Simulation summary

Task: estimate the RPBE + a Boltzmann size-effect model result for fcc Ca in Fm-3m (averaged over orientations, single crystal with fully diffuse surfaces).
Answer: resistivity at 295 K for a film thickness of 5 nm 17.7 uOhm cm, resistivity at 295 K for a film thickness of 10 nm 12.5 uOhm cm, resistivity at 295 K for a film thickness of 20 nm 9.58 uOhm cm and resistivity at 295 K for a film thickness of 50 nm 7.71 uOhm cm